{"compound": "tetragonal LaMgSn6", "space_group": "P4/mmm", "method": "r²SCAN", "interband imaginary permittivity ε″ at 3 eV": 12, "interband imaginary permittivity ε″ at 5 eV": 4.3}
{"compound": "Ba2Au5Ga", "space_group": "I4mm", "method": "r²SCAN", "interband imaginary permittivity ε″ at 0.5 eV": 41, "interband imaginary permittivity ε″ at 0.75 eV": 36, "interband imaginary permittivity ε″ at 1 eV": 30, "interband imaginary permittivity ε″ at 1.25 eV": 18, "interband imaginary permittivity ε″ at 1.5 eV": 14, "interband imaginary permittivity ε″ at 2 eV": 14}
{"compound": "tetragonal Ba2Au4GeSb3", "space_group": "P-4m2", "method": "r2SCAN+rVV10", "interband imaginary permittivity ε″ at 0.5 eV": 66, "interband imaginary permittivity ε″ at 0.75 eV": 31, "interband imaginary permittivity ε″ at 1 eV": 23, "interband imaginary permittivity ε″ at 1.25 eV": 17, "interband imaginary permittivity ε″ at 1.5 eV": 12, "interband imaginary permittivity ε″ at 2 eV": 15}
{"compound": "orthorhombic SrMg3Ga2", "space_group": "Immm", "method": "r²SCAN", "interband imaginary permittivity ε″ at 0.5 eV": 37, "interband imaginary permittivity ε″ at 0.75 eV": 20, "interband imaginary permittivity ε″ at 1 eV": 21, "interband imaginary permittivity ε″ at 1.25 eV": 23, "interband imaginary permittivity ε″ at 1.5 eV": 28, "interband imaginary permittivity ε″ at 2 eV": 27}